According to MACE-MPA-0 (machine-learned potential), rhombohedral Ni$_{3}$ISn$_{2}$N (R3m) (-1.5% [1$\bar{1}$00] uniaxial strain, lateral dimensions fixed) has an energy relative to the unstrained cell of 0.864 meV/atom and a uniaxial stress, positive in tension of -1.079 GPa. At the SevenNet-l3i5 (machine-learned potential) level, orthorhombic ordered Hf$_{0.25}$Zr$_{0.25}$Ti$_{0.5}$N (Pmmm) (-2.4% (100) biaxial strain) shows an energy relative to the unstrained cell of 19.97 meV/atom and a mean in-plane stress, positive in tension of -12.55 GPa. At the DFT (r2SCAN) level, monoclinic Sc$_{2}$O$_{3}$ (C2/m) (-3.6% [001] uniaxial strain, lateral dimensions fixed) (remark: doubtful) shows an energy relative to the unstrained cell of 15.00 meV/atom. At the DFT (PBEsol) level, InGaAsSb (R3m) (+1.5% uniaxial strain along [11-20], other dimensions held) shows an energy relative to the unstrained cell of 1.833 meV/atom and a uniaxial stress, positive in tension of 1.385 GPa. According to DFT-LDA, tetragonal PbZnO$_{2}$ (P4mm) (uniaxial [110] strain of +1.2%) (remark: doubtful: it includes the strain energy of another functional's geometry) has an energy relative to the unstrained cell of 6.184 meV/atom. According to PET-MAD-S 1.6 (machine-learned potential), a 2D sheet of As$_{2}$Se$_{3}$ (ε = +1.6% along the shortest lattice translation, zero transverse strain) (remark: doubtful: it relaxed to a cell whose proportions differ from the given one's by over 8%) has an energy relative to the unstrained cell of 0.381 meV/atom and a uniaxial stress, positive in tension of 0.138 N/m. At the DFT (PBE) level, cubic LaAlO3 (Pm-3m) (+2% uniaxial strain along [110]) shows an energy relative to the unstrained cell of 4.307 meV/atom and a uniaxial stress, positive in tension of 6.181 GPa. According to GFN1-xTB (tight binding), monoclinic B$_{6}$N$_{3}$AsP$_{2}$ (Cm) (+2% (001) biaxial strain) has an energy relative to the unstrained cell of 12.47 meV/atom and a mean in-plane stress, positive in tension of 10.59 GPa. At the DFT-LDA level, monoclinic Bi$_{3}$Sb (Pm) (uniaxial [001] strain of +0.75%) shows an energy relative to the unstrained cell of 0.333 meV/atom and a uniaxial stress, positive in tension of 0.429 GPa. According to SevenNet-0 (machine-learned potential), orthorhombic Nb$_{2}$O$_{5}$ (Pmm2) (-1% (010) biaxial strain) has an energy relative to the unstrained cell of 3.651 meV/atom and a mean in-plane stress, positive in tension of -4.494 GPa. At the DFT (PBEsol) level, Mg2SSe (P-4m2) (+1% uniaxial strain along [110]) shows an energy relative to the unstrained cell of 0.200 meV/atom and a uniaxial stress, positive in tension of 0.274 GPa. According to DFT (r2SCAN), monoclinic InGa$_{3}$Al$_{2}$N$_{6}$ (Cm) (+1% (001) biaxial strain) has an energy relative to the unstrained cell of 2.881 meV/atom and a mean in-plane stress, positive in tension of 4.004 GPa. At the PBE+D3(BJ) level, zinc-blende CdS (F$\bar{4}$3m) (uniaxial [001] strain of +2%) shows an energy relative to the unstrained cell of 0.631 meV/atom and a uniaxial stress, positive in tension of 0.538 GPa. According to PET-OMat-S (machine-learned potential), orthorhombic CoPt$_{3}$Ni$_{2}$Cu$_{6}$ (Pmm2) (+2.4% (100) biaxial strain) has an energy relative to the unstrained cell of 12.57 meV/atom and a mean in-plane stress, positive in tension of 6.534 GPa. According to MACE-MPA-0 (machine-learned potential), L12 PtAu3 (Pm-3m) (+1% uniaxial strain along [111], other dimensions held) has an energy relative to the unstrained cell of 1.152 meV/atom and a uniaxial stress, positive in tension of 2.090 GPa. According to MACE-MPA-0 (machine-learned potential), monoclinic LuFe$_{2}$O$_{4}$ (C2/m) (+2% (001) biaxial strain) has an energy relative to the unstrained cell of -0.246 meV/atom and a mean in-plane stress, positive in tension of 2.979 GPa.